First-principles data

gaseous Hf(OH)2⁻ (doublet, anion of: dihydroxohafnium) was studied in ωB97X-D3(BJ), where its Hirshfeld charge of the hafnium atom equals -0.33 e, its net charge of each hydroxo group from Hirshfeld population analysis equals -0.34 e, its Hf Hirshfeld spin population equals 0.99 and its Hirshfeld spin density on each hydroxide ligand equals 0.00.
Within ωB97X-D3(BJ), gaseous HfCl3(NSi2H6) (name: trichloro(disilylamido)hafnium) is found to have a Hirshfeld charge of the hafnium atom of 0.66 e, a least positive Hirshfeld partial charge among the chlorine atoms of -0.19 e, a most positive Hirshfeld charge on a single Cl atom of -0.16 e and a Hirshfeld charge on the disilylamido ligand of -0.11 e.
Within ωB97X-D3(BJ), gaseous Hf(NMe2)2⁻ (doublet, anion of: bis(dimethylamido)hafnium) (remark: more diffuse functions might bind the anion more; the ion is at best metastable) is found to have a Hirshfeld charge of the hafnium atom of -0.18 e, a stockholder (Hirshfeld) charge on each dimethylamido ligand of -0.41 e, a Hf Hirshfeld spin population of 0.96 and a Hirshfeld (stockholder) spin population of each dimethylamido moiety of 0.02.
Within ωB97X-D3(BJ), gaseous Hf(NH2)4⁺ (doublet, cation of: tetraamidohafnium) is found to have a Hirshfeld charge of the hafnium atom of 0.92 e, a lowest net charge (Hirshfeld) on an individual amido ligand of -0.09 e, a maximum amido ligand charge (Hirshfeld) of 0.29 e, a Hf Hirshfeld spin population of -0.02, a minimum Hirshfeld spin population on a single amido ligand of 0.01 and a max Hirshfeld ρ_spin (one NH2 ligand) of 0.82.
Within ωB97X-D3(BJ), gaseous HfOF2⁺ (doublet, cation of: difluorooxohafnium) is found to have a Hirshfeld charge of the hafnium atom of 1.49 e, a Hirshfeld charge of the oxygen atom of -0.13 e, a Hirshfeld partial charge on each fluorine atom of -0.18 e, a Hf Hirshfeld spin population of 0.05, an O Hirshfeld spin population of 0.93 and a Hirshfeld spin population per F atom of 0.01.
Within ωB97X-D3(BJ), gaseous Hf(OMe)⁺ (singlet, cation of: methoxohafnium) is found to have a Hirshfeld charge of the hafnium atom of 0.97 e and a methoxo ligand charge (Hirshfeld) of 0.03 e.
gaseous HfF(NMe2)2⁻ (singlet, anion of: bis(dimethylamido)fluorohafnium) was studied in ωB97X-D3(BJ), where its Hirshfeld charge of the hafnium atom equals 0.12 e, its Hirshfeld charge of the fluorine atom equals -0.35 e and its stockholder (Hirshfeld) charge on each dimethylamido ligand equals -0.38 e.
gaseous Hf(NMe2)(OH)3⁺ (doublet, cation of: (dimethylamido)trihydroxohafnium) was studied in ωB97X-D3(BJ), where its Hirshfeld charge of the hafnium atom equals 0.97 e, its Hirshfeld charge on the NMe2 ligand equals 0.48 e, its net charge of each hydroxo group from Hirshfeld population analysis equals -0.15 e, its Hf Hirshfeld spin population equals 0.03, its spin population (Hirshfeld) on N(CH3)2 equals 0.95 and its Hirshfeld spin density on each hydroxide ligand equals 0.00.
gaseous HfCp2Br2⁻ (doublet, anion of: dibromobis(cyclopentadienyl)hafnium) was studied in ωB97X-D3(BJ), where its Hirshfeld charge of the hafnium atom equals 0.39 e, its q_Hirshfeld per Cp ligand equals -0.32 e, its Hirshfeld partial charge on each bromine atom equals -0.38 e, its Hf Hirshfeld spin population equals 0.55, its Hirshfeld spin population on each cyclopentadienyl ligand equals 0.17 and its Hirshfeld spin population per Br atom equals 0.05.
Within ωB97X-D3(BJ), gaseous Hf(O)H2 (name: dihydridooxohafnium) is found to have a Hirshfeld charge of the hafnium atom of 0.86 e, a Hirshfeld charge of the oxygen atom of -0.48 e and a Hirshfeld partial charge on each hydrogen atom of -0.19 e.
Within ωB97X-D3(BJ), gaseous HfCl3(OiPr)⁻ (doublet, anion of: trichloro(isopropoxo)hafnium) is found to have a Hirshfeld charge of the hafnium atom of 0.40 e, a least positive Hirshfeld partial charge among the chlorine atoms of -0.37 e, a most positive Hirshfeld charge on a single Cl atom of -0.35 e, a Hirshfeld charge of the isopropoxy group of -0.32 e, a Hf Hirshfeld spin population of 0.85 and a lowest Hirshfeld spin population (N_α − N_β) on one Cl atom of 0.03.
Within ωB97X-D3(BJ), gaseous HfCl3(OtBu)⁻ (doublet, anion of: (tert-butoxo)trichlorohafnium) is found to have a Hirshfeld charge of the hafnium atom of 0.40 e, a Hirshfeld partial charge on each chlorine atom of -0.35 e, a Hirshfeld charge of the tert-butoxy group of -0.31 e, a Hf Hirshfeld spin population of 0.85, a Hirshfeld spin population per Cl atom of 0.03 and a Hirshfeld spin density on the OtBu ligand of 0.04.
gaseous HfF4(NHMe2)⁺ (doublet, in loosely held pieces, cation of: (dimethylamine)tetrafluorohafnium) was studied in ωB97X-D3(BJ), where its Hirshfeld charge of the hafnium atom equals 1.11 e, its Hirshfeld partial charge on each fluorine atom equals -0.24 e, its Hf Hirshfeld spin population equals 0.00 and its Hirshfeld spin population per F atom equals 0.00.
Within ωB97X-D3(BJ), gaseous Hf(MeCp)2(OMe)⁺ (singlet, cation of: methoxobis(methylcyclopentadienyl)hafnium) is found to have a Hirshfeld charge of the hafnium atom of 0.76 e, a Hirshfeld charge on each methylcyclopentadienyl ligand of 0.18 e and a methoxo ligand charge (Hirshfeld) of -0.13 e.
gaseous HfEt⁺ (singlet, rearranged, cation of: ethylhafnium) was studied in ωB97X-D3(BJ), where its Hirshfeld charge of the hafnium atom equals 0.90 e.
gaseous Hf(CH2Ph)Cl3⁺ (doublet, rearranged, cation of: (benzyl)trichlorohafnium) was studied in ωB97X-D3(BJ), where its Hirshfeld charge of the hafnium atom equals 0.60 e, its Hirshfeld partial charge on each chlorine atom equals -0.13 e, its Hf Hirshfeld spin population equals 0.03 and its Hirshfeld spin population per Cl atom equals 0.01.